DFT results

We ran r2SCAN on YSc3Hf5Ge8Se24 [Cm] and found that its theoretical least direct gap is 0.57 eV.
We ran r2SCAN on lanthanum heptatantalate (LaTa7O19) [P-6c2] and found that its shear modulus is 36 GPa and its Young's modulus is 103 GPa.